Simulation summary

Within r2SCAN+rVV10, GaTeBr (Pnnm) is found to have a density of 4.98 g/cm³, an energy above competing phases of -48 meV/atom and a cohesive energy of 3.01 eV/atom. As measured, GaTeBr (phase not stated) has a density of 4.83 g/cm³.